DFT results

Ca₂O₈V₃ [C2/m, No. 12] / r2SCAN+U / rms displacement along one axis at 0 K (Ca) 0.046 Å / rms displacement along one axis at 0 K (V) 0.040 Å / rms displacement along one axis at 0 K (O) 0.055 Å
KLaNaO₅Ta [P4/nmm, No. 129] / HSE06 / electronic permittivity 3.15 / refractive index 1.77 / birefringence 0.049 / reflectance below the gap 0.078 / electronic polarisability 13.9 Å³ per formula unit
Hf₂Pd₄Sb₄Zr [I4̄2m, No. 121], electron transport / r2SCAN+SOC (remark: The undoped crystal's own electrons and holes change the coefficient by 10 μV/K or more up to 10¹⁹ per cm³ at 900 K, and the second set's often at heavier doping and lower temperature too. Those values hang on the gap, and on giving electrons and holes the same relaxation time. HSE06 gives these bands a gap of 0.93 eV) / Seebeck coefficient at 900 K (doping 1e+18 per cm³) -145 μV/K / Seebeck coefficient at 900 K (doping 1e+19 per cm³) -496 μV/K / Seebeck coefficient at 900 K (doping 1e+20 per cm³) -348 μV/K / Seebeck coefficient at 900 K (doping 1e+21 per cm³) -163 μV/K
spinel MgS₄Y₂ [Fd3̄m, No. 227] / r2SCAN / isochoric specific heat at 298 K 0.482 J/(g K)
O₄SeTe [Cc, No. 9], electron transport / r2SCAN+SOC / Seebeck coefficient at 900 K (doping 1e+18 per cm³) -709 μV/K / Seebeck coefficient at 900 K (doping 1e+19 per cm³) -510 μV/K / Seebeck coefficient at 900 K (doping 1e+20 per cm³) -313 μV/K / Seebeck coefficient at 900 K (doping 1e+21 per cm³) -124 μV/K
CmCl₃ [P6₃/m, No. 176], at 300 K / r2SCAN / frequency below which heat is carried (50%) 37 cm-1 / frequency below which heat is carried (90%) 155 cm-1
orthorhombic HfO₃Sr [Pnma, No. 62], at 300 K / r2SCAN / lattice thermal conductivity (a) 4.6 W/(m K) / lattice thermal conductivity (b) 4.5 W/(m K) / lattice thermal conductivity (c) 4.4 W/(m K) [observed: thermal conductivity 4.54 W/(m K) (orthorhombic perovskite, ceramic, 298 K, 91% dense, laser flash)]
Ba₃CaSe₄ [Cmmm, No. 65] / r2SCAN+rVV10 and r2SCAN / strongest infrared line 119 cm-1 / strongest infrared line's intensity 272 km/mol / total infrared intensity 1770 km/mol / highest polar longitudinal frequency 204 cm-1